DFT results

compound  symmetry  case  theory  remark  result
the transition state in the aqueous cleavage of the Al-O bond of AlF2(H2O)-OAl(OH)2(H2O) (a cluster model of Al2O3) by OH⁻  -  3 further explicit waters, etchant at 1 mol/L, hydrolysis; at this point: Al-O breaks  B3LYP-D4/C-PCM  -  Al–O distance to the leaving group 2.658 Å; imag. freq. (abs. value) 95 cm-1
amorphous SiO2 surface bearing 4.1 OH groups per nm²  -  reaction O-H* + CoCp2 → O-Co(C5H5)* + CpH (CoCp2 = bis(cyclopentadienyl)cobalt) at a full inhibitor layer of (dimethylamino)trimethylsilane (bound by SiMe3(NMe2) + H* → SiC3H9* + C2H7N; 2.8 per nm²), 1.45 nm² cell, gas at 10 Pa  transition-state theory on rev-vdW-DF2//r2SCAN+rVV10  not checked against measurements; a higher saddle may lie on the way; from a constrained structure, not a true saddle; one patch of a glass that a learned potential made; the slab has a lower form; with estimated vibrations  Arrhenius parameter Ea for the rate constant from the adsorbed state at 250 °C 2.89 eV; log10 of the rate constant from the adsorbed state in s⁻¹ at 250 °C -16.7; log10 of the reactive sticking coefficient at 250 °C -30.8
C2H8N2 in an aqueous medium  -  singlet; ligand, in any protonation state: ethylenediamine  B3LYP-D4/C-PCM with no outer waters  -  highest harmonic frequency 3556 cm-1
non-crystalline InGaZnO4  -  Ga atom (bonded to 4 O at 1.83 to 1.93 Å) (the higher in coupling of 2 such), defect-free, quenched sample 3  r²SCAN  such values missed their lab check; a learned potential made the glass  ⁷¹Ga quadrupolar coupling constant C_Q 16.4 MHz; EFG asymmetry parameter η 0.62
CoSn-type RhPb  -  r2SCAN structure  r2SCAN + Boltzmann transport with a constant mean free path  not checked against measurements  three-axis average of the transverse orbital MR at a field-mean free path product of 100 T nm 0.71 %; three-axis average of the transverse orbital MR at a field-mean free path product of 1000 T nm 23 %; longitudinal orbital magnetoresistance Δρ/ρ at Bℓ = 100 T nm, averaged over three axes 0.36 %; longitudinal orbital magnetoresistance Δρ/ρ at Bℓ = 1000 T nm, averaged over three axes 11 %
wurtzite GaN  -  Ni_i diffusion, path: the lowest for long-range travel within one plane, charge 0  GGA-PBEsol  not checked against measurements  lowest eigenvalue of the saddle-point elastic dipole tensor relative to the orientation-averaged ground state (positive for lattice expansion) -2.8 eV; intermediate principal value of the saddle-point elastic dipole tensor relative to the orientation-averaged ground state (positive = expansive) 1.2 eV; largest principal value of the saddle-point elastic dipole tensor relative to the orientationally averaged ground-state dipole tensor (positive for lattice expansion) 4.7 eV
bare Cu(111) surface  -  reaction [C4H9S]* + Ru(EtCp)2 → EtCp* + [C4H9S]Ru(EtCp) (Ru(EtCp)2 = bis(ethylcyclopentadienyl)ruthenium) at a full inhibitor layer of butanethiol (bound by BuSH → C4H9S* + ½ H2; 6.1 per nm²), less one molecule per cell,, 1.48 nm² cell, gas at 10 Pa  transition-state theory on rev-vdW-DF2//r2SCAN+rVV10  not checked against measurements; a higher saddle may lie on the way; an inhibitor lifts off the surface, over an unknown barrier; an unconfirmed saddle; includes a rearrangement of the surface; the top may be a constrained point on the way into the layer; with estimated vibrations  log10 of the rate constant from the adsorbed state in s⁻¹ at 250 °C -12.9
Nb  Im-3m  vacancy-assisted tungsten migration, on Nb's site, paired with a vacancy of Nb  PBEsol on r2SCAN geometries  the same calculation in r2SCAN missed its lab check on differences between solutes  activation energy for diffusion including vacancy formation, thermal equilibrium vacancies 4.20 eV; activation energy for diffusion with a frozen-in vacancy concentration 1.34 eV
lanthanum-doped wurtzite Al0.75Sc0.25N (8.33% of cation sites)  -  (0001) film at +2% biaxial strain, one quasi-random Al32Sc12La4N48 cell, single domain  r2SCAN+rVV10  -  frozen-ion piezoelectric constant e33 -0.43 C/m²; ion-relaxation contribution to e33 3.19 C/m²; C33 (clamped-ion) 341 GPa
polar orthorhombic (Pca21) ZrO2 with Be on 3.12% of the cation sites and compensating vacancies on 1.56% of the O sites  -  stress-free, one quasi-random Zr31BeO63 cell, uniform polarization reversal through the tetragonal structure  HSE06 on r2SCAN+rVV10 geometries  -  calculated electronic band gap (at the transition state) 5.55 eV
MgO(100) at zero adsorbate coverage  -  ligand transfer O* + SF4 → O-SF3* + F*, which hands F to a top Mg atom (originally bonded to 5 O), 1.41 nm² cell  r2SCAN+rVV10  not checked against measurements  adsorption energy E_ads prior to reaction, with negative values for exothermic adsorption -1.45 eV; product energy with respect to the separated reactants -0.95 eV; energy of reaction at the most stable site found, referenced to the separated reactants -1.14 eV
β-ZrF4(100) slab  -  top Zr atom (originally bonded to 6 F) carrying 2 C2H5 (the surface has 2 F fewer), 1.54 nm² cell  r2SCAN+rVV10  -  q_Bader(Zr) 2.50 e; sum of the Bader charges of the ligands -0.84 e; outward atomic displacement of Zr 0.17 Å; shortest Zr–surface bond length 2.10 Å; no. of Zr-surface bonds left 5
aluminum in place of an nickel atom in amorphous Ni50Zr50  -  mean over sites  RPBE on r2SCAN geometries  not checked against measurements; a learned potential made the glass; only 2 sites gave a value; sites were chosen for an easy hop of the host's atom  migration barrier into a neighboring Ni vacancy 0.41 eV
AlCp adsorbed on Al/Ir-terminated IrAl(110)  -  -  detailed balance with unit sticking on RPBE//rev-vdW-DF2  the same calculation in rev-vdW-DF2 missed its lab check on binding energies  base-10 logarithm of the desorption rate constant in s⁻¹ at 200 °C -11.0; base-10 logarithm of the desorption rate constant in s⁻¹ at 300 °C -6.3; base-10 logarithm of the desorption rate constant in s⁻¹ at 400 °C -3.0
gas-phase dissociative electron attachment e⁻ + Si(NMe2)3(OMe) → Si(NMe2)3 + OCH3⁻  -  -  B2GP-PLYP-D3(BJ)//ωB97X-D3(BJ)  not checked against measurements  thermochemical threshold at 0 K 3.68 eV
Rb4Au7Sn2  R-3m  r2SCAN structure  HSE06 + Boltzmann transport with a constant mean free path  the same calculation in r2SCAN missed its lab check  295 K Hall concentration (unsigned, from the mean Hall coefficient) 0.387 ×10²² cm⁻³; carrier Hall mobility normalised to a mean free path of 1 nm at 295 K 3.35 cm²/Vs